First-principles data

formula  case  method  remark  energy of the transition state with respect to the separated reactants (free molecule and glass) [eV]
vitreous HfO2  reaction Hf-O + NH3 → Hf-NH2 + H-O of one molecule with one Hf-O bond, for one representative 2.25 Å Hf–O bond, attacked Hf coordinated by 6 O, leaving O by 3 Hf, at 106° and 140° to the breaking bond  PBE0-D3(BJ) on r²SCAN+rVV10 geometries  barely checked against measurements; a learned potential made the glass; other bonds change too; probably about 0.2 eV too low, to judge by coupled cluster on molecules; the search is unsure in glasses with a metal; the attacked bond doesn't fully break  2.38